Calculations on Al4GaN5 in I-4 with LMBJ (remark: doubtful) yield a hole conductivity effective mass (directional harmonic mean) of 0.727 m₀.

With DFT (r2SCAN), we obtain for Sc2Se3 in R-3c a hole conductivity effective mass (directional harmonic mean) of 0.337 m₀.

With DFT (r2SCAN), we obtain for Lu2Nb2S3O5 in P1 a hole conductivity effective mass (directional harmonic mean) of 0.929 m₀ and a maximum phonon frequency at Γ (simulation cell) of 752.0 cm-1.

With DFT-PBEsol, we obtain for Na6S2Se in I4/mmm (remark: doubtful) a hole conductivity effective mass (directional harmonic mean) of 0.948 m₀.

Calculations on InAlPSb in Pmc21 with DFT-PBEsol yield a hole conductivity effective mass (directional harmonic mean) of 0.254 m₀, a Voigt–Reuss–Hill shear modulus of 29.30 GPa, an E_VRH of 75.55 GPa, a Voigt-Reuss-Hill Poisson ratio ν_VRH of 0.289 and a Vickers hardness (empirical model) of 4.424 GPa.

With DFT (LDA), we obtain for copper(I) dicyanamide in Cmcm (remark: doubtful) a hole conductivity effective mass (directional harmonic mean) of 1.058 m₀.

Calculations on C4Si3Ti in R3m with GFN1-xTB (tight binding) yield a hole conductivity effective mass (directional harmonic mean) of 1.169 m₀.

Calculations on Cl2F2KRb in Cmcm with WC (remark: doubtful) yield a hole conductivity effective mass (directional harmonic mean) of 3.286 m₀.